Calculated properties

interstitial H in amorphous In-Ga-Zn oxide (In:Ga:Zn = 4:2:3), mean over sites, Fermi level at the conduction band minimum, against ½H2 by HSE06 (relaxed in HSE06) (remark: a learned potential made the glass; not checked against measurements; some of its traps are shallow in r2SCAN, and may ionise in a larger cell) -> defect formation energy, q = -1 0.70 eV
SiF₃ on a C54 TiSi₂(131) surface terminated by both Si and Ti atoms (indexed with a < b < c) by optB88-vdW//rev-vdW-DF2 (remark: the same calculation in rev-vdW-DF2 missed its lab check) -> formation energy (gas-phase references: HF, SiH₄, H₂) -5.27 eV
Ti(HI)N* on N/Ti-terminated TiN(100) by r2SCAN+rVV10//rev-vdW-DF2 (remark: the same calculation in rev-vdW-DF2 missed its lab check) -> E_form using solid Ti and HI, NH₃ and H₂ gases as references 0.22 eV
SiHBr₂ adsorbate on a Sc/Si-terminated ScSi(010) slab (bulk axes c < a < b) by RPBE//rev-vdW-DF2 (remark: the same calculation in rev-vdW-DF2 missed its lab check; the program warned about an electronic state; an adsorbate has partly split; some starts fell apart, so it may be short-lived) -> formation energy (gas-phase references: HBr, SiH₄, H₂) -2.80 eV
fluorine interstitial (F_i) in amorphous Ga-Zn oxide with Ga:Zn = 1:5, at a site where it rests at charge -1 as a fluoride ion, with F bonded to Zn at 2.09 Å, Zn at 2.20 Å, Zn at 2.31 Å, Zn at 2.42 Å, Fermi level at the conduction band minimum, against ½F2 by HSE06 (relaxed in HSE06) (remark: a learned potential made the glass; not checked against measurements; one site in one model) -> defect formation energy, q = -1 -3.63 eV
F_O defect in a-Ga-Zn-O (Ga/Zn = 5/1), relative to half a molecule each of F₂ and O₂, electron chemical potential at the CBM, O site originally bonded to Ga at 1.79, 1.88 and 1.91 Å by r²SCAN (remark: a learned potential made the glass; not checked against measurements; one site in one model) -> defect formation energy, q = +1 0.72 eV, defect formation energy, q = -1 -0.15 eV
SiHBr adsorbed on Mo(321) by optB88-vdW//rev-vdW-DF2 (remark: the same calculation in rev-vdW-DF2 missed its lab check; some starts fell apart, so it may be short-lived) -> formation energy (gas-phase references: SiH₄, HBr, H₂) -3.08 eV
HCOO adsorbed on Rh(111) precovered with 6.0 Cl per nm², 1.01 nm² cell by optB88-vdW//rev-vdW-DF2 (remark: the same calculation in rev-vdW-DF2 missed its lab check on clean surfaces) -> formation energy (gas-phase references: H₂O, CH₄, H₂) 1.23 eV, change in adsorption energy relative to the clean surface (positive = weaker binding) 0.25 eV
SiH3SiH2 adsorbed on Ru(0001) precovered with 5.9 O per nm², 1.02 nm² cell by r2SCAN+rVV10//rev-vdW-DF2 (remark: the same calculation in rev-vdW-DF2 missed its lab check on clean surfaces; an adsorbate has partly split) -> formation energy (reference species: SiH₄(g), H₂(g)) -4.08 eV
substitutional fluorine impurity (F_O) in amorphous In-Ga-Zn-O of composition In:Ga:Zn = 1:3:2, for E_F at the conduction band minimum and ½F₂ and ½O₂ reservoirs, at the oxygen site formerly bound to gallium at 1.82 and 1.88 Å and zinc at 1.94 Å by r²SCAN (remark: a learned potential made the glass; not checked against measurements; one site in one model) -> defect formation energy, q = +1 -0.54 eV
an N vacancy near the interface of Si3N4 on the polar faces of Al0.25Ga0.75N, 0.8 Å into the Al0.25Ga0.75N from interface 2, the N face, (000-1), of Al0.25Ga0.75N against Si3N4, at a site bonded to 3 Ga + 1 Si, Fermi level at the VBM of Al0.25Ga0.75N, against N2 molecules by HISS (remark: one site in one model; not converged with the cell's size; not checked against measurements) -> formation energy (q = -3) 17.94 eV
SiH₃SiH/HfSi(210) adsorption system (Si-terminated surface, crystal axes chosen so that b < c < a) by rev-vdW-DF2 (remark: this method missed its lab check; an adsorbate has partly split) -> formation energy (reference species: SiH₄(g), H₂(g)) -1.31 eV